First-principles data

Calculations on Rh6BSb2 (C2/m, No. 12) with r2SCAN yield a mean atomic volume of 14 Å3/atom. With r2SCAN, we obtain for NbPtGa (P-6m2) a mean atomic volume of 16 Å3/atom. Calculations on MgAu6Zn5 (Cmmm, No. 65) with r2SCAN yield a mean atomic volume of 16 Å3/atom. With r2SCAN, we obtain for Ti4InPN2 (P-6m2, No. 187) a mean atomic volume of 13 Å3/atom.